First-principles data

Calculations on Ga$_2$AlPAs$_2$ (space group P3m1) with GW (G0W0 from r2SCAN) yield a calculated VBM–CBM gap of 1.94 eV.

With GGA-PBEsol, we obtain for BePbCd2S4 (space group I-42m) (remark: doubtful: the cell is unstable against strain in DFT) a c$_{11}$ of 92.63 GPa, a c$_{12}$ of 57.47 GPa, a c$_{13}$ of 53.28 GPa, a c$_{33}$ of 49.40 GPa and a c$_{44}$ of 21.27 GPa.

With SevenNet-l3i5 (machine-learned potential), we obtain for CsCaAs (space group P4/nmm) a K$_0$ of 10 GPa.

With r2SCAN+SOC, we obtain for LaAgMg$_3$In$_2$ (space group P$\bar{4}$m2) an average volume per atom of 25.1 A^3/atom.

Calculations on K$_2$Y$_2$Se$_3$S (space group Cm) with GGA-PBEsol (remark: doubtful: it relaxed to a cell whose proportions differ from the given one's by over 8%) yield a hole effective mass (harmonic mean over directions) of 0.445 m₀, an isotropic shear modulus μ (Hill approximation) of 23.00 GPa, a Young's modulus (Voigt–Reuss–Hill average) of 57.83 GPa, a maximum zone-centre vibrational frequency of the computational cell of 245.2 cm⁻¹, an excess enthalpy over a mechanical mixture of P$\bar{3}$m1 KYS$_2$ and P$\bar{3}$m1 KYSe$_2$ of 3.949 meV/atom and a Poisson's ratio (Hill) of 0.257.

Calculations on Mg$_2$ZnN$_2$ (space group I4/mmm) (at 16 GPa) with HSE yield a calculated smallest direct gap of 1.153 eV.

Calculations on AlBiO$_4$ (space group Cmmm) with AFQMC yield an E$_{coh}$ per atom of 4.700 eV atom⁻¹.

Calculations on full-Heusler TiCo$_2$Ge (on the lattice of TiCo2Si) with GGA-PBEsol yield a DOS within ~0.2 eV of E$_F$ of 0.502 states/eV per atom, an avg. Fermi velocity v$_F$ of 2.317 10⁵ m/s, a spin polarisation in the vicinity of the Fermi level of 4.59 % and a maximum spin magnetic moment on a single atom of 0.969 μB.